Crystal, Case, Functional, Remark, "Product-complex free energy at 25 °C, referenced to the free reactants [kJ/mol]"
H3PO4-mediated Si–N bond cleavage in the Si(NH2)3-NHSi(NH2)3 cluster model of SiN_x in water, "microsolvated by 3 extra waters, 1 mol/L etchant, associative route", LC-ωPBE-D3(BJ)/SMD//B3LYP-D4, this method missed its lab check, -121.4